DFT results

| Formula | Symmetry | Method | Result |
|---|---|---|---|
| La2Au2Al3 | C2/m | r²SCAN | abs(CQ) for Au 176 MHz; Au NQR frequency ν_NQR (highest line) 88.0 MHz |
| La₃IrAu | Cmcm, no. 63 | r²SCAN | abs(CQ) for Au 351 MHz; Au NQR frequency ν_NQR (highest line) 176 MHz |
| Rb₂NpIr₃O₁₂ | R3̄m, no. 166 | r²SCAN | abs(CQ) for Ir 579 MHz; Ir NQR frequency ν_NQR (highest line) 308 MHz |
| Rb2Au2Se3 | C2/c | r²SCAN+rVV10 | abs(CQ) for Au 667 MHz; Au NQR frequency ν_NQR (highest line) 334 MHz |